DFT results

- FeB-type TiB: GGA-PBEsol density of states within about 0.2 eV of the Fermi level 0.502 states/eV per atom
- Hf2ZrS4Se2 (space group P1), Ti substituting for Zr, 1 in 4: HSE06+D3(BJ) calculated widest gap near the Fermi level 1.126 eV, calculated gap between filled and empty levels 1.126 eV
- Y2Cu4AlGe3 (space group C222), Sb_Ge (5-fold site), 1 in 9: GGA-PBEsol density of states within about 0.4 eV of the Fermi level 0.311 states/eV per atom
- Hf6CoGa2 (space group P-62m), Mo_Hf (13-fold site), 16.7% Mo: GGA-PBEsol density of states within about 0.4 eV of the Fermi level 0.936 states/eV per atom
- TiGeTe6 (space group C2/m), 2D slab, 1 layer: HSE06+D3(BJ) calculated band gap 0.81 eV
- Zn4Ge4Te3Se (space group P3m1): MACE-MPA-0 (machine-learned potential) bulk modulus 35 GPa
- Ta4NbN5 (space group Cm), vanadium substituting for Ta (site 3 of 4), 1 in 12: HSE06 (remark: doubtful: it includes the strain energy of another functional's geometry) substitution energy 0.22 eV
- Zr4NbAu3 (space group P4/mmm), W_Nb, 1 in 4: vdW-DF2 (remark: doubtful: it includes the strain energy of another functional's geometry) substitution energy -0.03 eV